Computed values

compound & symmetry & method & formation energy per atom [eV per atom] \\
\hline
NaSr4SiS4 & P-42m & r²SCAN & -1.9 \\
B2AsP & I-42d & HSE06+D3 & -0.3 \\
Sn2Cl3F5 & C2/c & r²SCAN & -2.1 \\
layered perovskite BaLa2In2O7 & - & HSE06 & -2.6 \\